Simulation summary

We ran PBE+D2 on trigonal selenium (space group P3₂21) (at a pressure of 1.5 GPa) (remark: doubtful: it includes the strain energy of another functional's geometry) and found that its enthalpy difference with respect to the P3121 structure is -0.03 meV/atom.